First-principles data

tetragonal BaNb2O5 (barium niobium oxide) (I41/amd, tetragonal), wavelength: 633, thickness: 10 | DFT (PBEsol) | colour coordinate a*: 41 | b* (yellowness/blueness): 15 | CIELAB chroma C*_ab: 43 | flat-surface solar absorptance: 49 % | luminous transmittance in daylight (10 nm film): 81 % | hyperbolic bandwidth: 0.43 eV
orthorhombic Ba-Pt-In compound BaPtIn2 (Cmcm, orthorhombic), wavelength: 633, thickness: 10 | DFT (PBE) | colour coordinate a*: -1 | b* (yellowness/blueness): 3 | CIELAB chroma C*_ab: 3 | flat-surface solar absorptance: 41 % | visible light transmittance of a 10 nm thick film: 26 % | hyperbolic bandwidth: 0.00 eV
monoclinic K7AuC58 (potassium gold carbide) (P2/m, monoclinic), wavelength: 633, thickness: 10 | DFT (r2SCAN) | colour coordinate a*: 30 | b* (yellowness/blueness): 4 | CIELAB chroma C*_ab: 30 | flat-surface solar absorptance: 59 % | luminous transmittance in daylight (10 nm film): 91 % | hyperbolic bandwidth: 1.07 eV
tetragonal LiSc2O3 (lithium scandium oxide) (I41/amd, tetragonal), wavelength: 633, thickness: 10 | DFT (PBEsol) | colour coordinate a*: 13 | b* (yellowness/blueness): 76 | CIELAB chroma C*_ab: 77 | flat-surface solar absorptance: 42 % | luminous transmittance in daylight (10 nm film): 89 % | hyperbolic bandwidth: 0.00 eV
PtInTe (F-43m), wavelength: 633, thickness: 10 | DFT (PBEsol) | colour coordinate a*: -1 | b* (yellowness/blueness): 3 | CIELAB chroma C*_ab: 3 | flat-surface solar absorptance: 48 % | luminous transmittance in daylight (10 nm film): 14 % | hyperbolic bandwidth: 0.00 eV
orthorhombic Na-Hg compound NaHg (Pmma, orthorhombic), wavelength: 800, thickness: 10 | DFT (PBEsol) | colour coordinate a*: 9 | b* (yellowness/blueness): -14 | CIELAB chroma C*_ab: 17 | flat-surface solar absorptance: 29 % | luminous transmittance in daylight (10 nm film): 44 % | hyperbolic bandwidth: 0.05 eV
triclinic In3TaF6 (indium tantalum fluoride) (P-1, triclinic), wavelength: 633, thickness: 10 | DFT (r2SCAN) | colour coordinate a*: 0.00 | b* (yellowness/blueness): -2 | CIELAB chroma C*_ab: 2 | flat-surface solar absorptance: 42 % | luminous transmittance in daylight (10 nm film): 50 % | hyperbolic bandwidth: 0.68 eV
cubic Li3Ge (lithium germanide) (Fm-3m, cubic), wavelength: 555, thickness: 10 | DFT (PBEsol) | colour coordinate a*: 66 | b* (yellowness/blueness): -2 | CIELAB chroma C*_ab: 66 | flat-surface solar absorptance: 32 % | luminous transmittance in daylight (10 nm film): 90 % | hyperbolic bandwidth: 0.00 eV
tetragonal Na-Sr-Hg compound Na2Sr2Hg (P4/mmm, tetragonal), wavelength: 633, thickness: 10 | DFT (PBEsol) | colour coordinate a*: -2 | b* (yellowness/blueness): 12 | CIELAB chroma C*_ab: 12 | flat-surface solar absorptance: 27 % | luminous transmittance in daylight (10 nm film): 62 % | hyperbolic bandwidth: 0.00 eV
tetragonal Ta-Nb-Pd compound Ta2NbPd2 (I4/mmm, tetragonal), wavelength: 633, thickness: 10 | DFT (r2SCAN) | colour coordinate a*: 3 | b* (yellowness/blueness): -3 | CIELAB chroma C*_ab: 4 | flat-surface solar absorptance: 40 % | visible light transmittance of a 10 nm thick film: 22 % | hyperbolic bandwidth: 0.00 eV
triclinic HfTa15O35 (hafnium tantalum oxide) (P1, triclinic), wavelength: 633, thickness: 10 | DFT (r2SCAN) | colour coordinate a*: 30 | b* (yellowness/blueness): 14 | CIELAB chroma C*_ab: 33 | flat-surface solar absorptance: 57 % | luminous transmittance in daylight (10 nm film): 88 % | hyperbolic bandwidth: 1.33 eV